Simulation summary

Task: estimate the DFT-r2SCAN result for YCo₂GeB (space group No. 107).
Answer: ε_1 at 633 nm 0.98 and absorptive part ε_2 of the complex permittivity for 633 nm light 15

Q: What does DFT-r2SCAN give for CaAu₃Sn₂ (space group No. 12)?
A: The gold 5d occupation number per atom is 9.7, the mean energy of the filled gold 5d states measured from the Fermi level is -4.90 eV, the tin 5s occupation number per atom is 1.6, the mean energy of the filled tin 5s states measured from the Fermi level is -7.65 eV, the tin 5p occupation number per atom is 3.1 and the mean energy of the filled tin 5p states measured from the Fermi level is -3.42 eV.

Task: estimate the DFT-r2SCAN result for Li₂AuGe (space group No. 216).
Answer: gold 5d density of states at the Fermi energy per eV per gold atom 0.12, germanium 4s density of states at the Fermi energy per eV per germanium atom 0.036 and germanium 4p density of states at the Fermi energy per eV per germanium atom 0.65

Q: What does DFT-r2SCAN give for alpha-Eu₂GeS₄?
A: The valence-band separation E_v1 − E_v2 within the VBM spin channel is 0.00 eV and the energy separation between the spin-up and spin-down valence-band maxima is 2.44 eV.